Computed values

Compound; Space group; Method; Result
SrSn2Te3; Immm, orthorhombic; EV93; computed energy band gap 0.71 eV
SrLa2S2F4; I4/mmm; PBEsol+D3; mean atomic volume 17.5 A^3/atom
NaAgMnH6; F-43m, cubic; rSCAN; largest atomic spin magnetic moment 2.938 Bohr magnetons
Mg4SSe3; Amm2; HSE06; effective mass of electrons 0.23 m₀